At the transition-state theory on rev-vdW-DF2//r2SCAN+rVV10 level, the etch step (*GeH)(*Si)2Si(OH) + HF(g) + HF(g) → (*GeH)(*Si)2SiF + HF(g) + H2O(g) (HF replacing OH, with a second HF as the proton's relay) on dimer-reconstructed (100) face of Si₀.₅Ge₀.₅ with OH bound to each dimer's silicon atom and H to its germanium partner, alternating sides along the row (Si site with initial bond lengths Si–O 1.66 Å, Si–Si 2.35 and 2.36 Å, Si–Ge 2.47 Å, cleavage of the 1.66 Å bond, 1.22 nm² surface cell) (remark: r2SCAN+rVV10 missed its lab check on barriers; one random arrangement of the alloy; the products lie above the transition state) shows a log10 k (k in s⁻¹, reaction from the adsorbed state, 25 °C) of -2.3, a log10 k (k in s⁻¹, reaction from the adsorbed state, 250 °C) of 3.7 and a log10 k (k in s⁻¹, reaction from the adsorbed state, 600 °C) of 6.8.
At the rev-vdW-DF2 level, a HfSe₂-supported SnSSe layer (Se-Sn-S upward) in AbC AcB registry (bottom-up stacking notation, uppercase anions, strained into a commensurate 1×1 cell) (remark: not checked against measurements) shows a computed band-gap energy of 0.36 eV.